1. InGaZnO$_4$ with an amorphous structure, In atom (neighbours O at 2.11, 2.12, 2.13 and 2.27 Å; nearest metal Zn at 3.04 Å; 2.05 Å from the defect) with the most spin in its sphere at an O vacancy (charge +1; the missing O was bonded to 1 In and 3 Zn; nearest metals Zn at 2.0 Å, In at 2.1 Å, Zn at 2.2 Å, Zn at 2.5 Å and Zn at 3.4 Å): LAK on r²SCAN geometries (remark: not checked against measurements; a learned potential made the glass; it may ionize in a larger cell; the isotropic part lacks core polarization; this form is never the stable one in HSE06) A$_{iso}$(¹¹⁵In) 2838 MHz, principal ¹¹⁵In hyperfine coupling constant of least magnitude 2775 MHz, A$_{mid}$(¹¹⁵In) (hyperfine principal value of intermediate magnitude) 2778 MHz, principal value of A(¹¹⁵In) with the largest magnitude 2963 MHz